| formula | space group | case | observed | method | result |
|---|---|---|---|---|---|
| HfZrC2 | P4/mmm | (110) surface, 7.0 Å film | - | DFT-PBEsol | work function 3.89 eV |
| (110) zincblende AlP surface | F-43m | 5.8-Å-thick slab | - | hybrid DFT (HSE06) | ionization potential 6.07 eV |
| magnesium zinc oxide (MgZn2O3) | Cm | Li_Zn (site 1 of 4), substitution level 1/12 | - | DFT-PBEsol | lattice constant a 11.73 Å; lattice constant b 3.248 Å; lattice constant c 7.636 Å; mean distance from the doped site to its 4 nearest neighbours 1.982 Å; change in volume per atom -0.822 % |
| AlGa3Te4 | - | sheet | - | DFT-PBEsol | ionization potential 4.98 eV |
| magnesium cadmium sulfide (MgCdS2) | R-3m | neutral Mg_Cd, 28-atom simulation cell, with respect to the elemental phases | - | MACE-MPA-0 (machine-learned potential) | formation energy -1.87 eV |
| hexagonal LaCl3 | - | - | a = 7.483, c = 4.375 Å | DFT (r2SCAN) | lattice constant a 7.535 Å; lattice constant c 4.373 Å |
| Pt3S2Se4 | C2/m | P_S, substitution level 1/6 | - | PBE+D3(BJ) | lattice constant a 11.46 Å; lattice constant b 3.709 Å; lattice constant c 7.999 Å; mean distance from the doped site to its 3 nearest neighbours 2.403 Å; change in volume per atom -0.822 % |
| (100) GeSi5 surface | Imm2 | 7.8 Å thick hydrogen-passivated film | - | DFT-PBE | ionization potential 4.58 eV |